DFT results

1. Au6GeZn8 [#148]: r²SCAN absorption of a small sphere in water (400 to 700 nm) 13 μm²/μm³, absorption of a small sphere in water (700 to 1350 nm) 3.3 μm²/μm³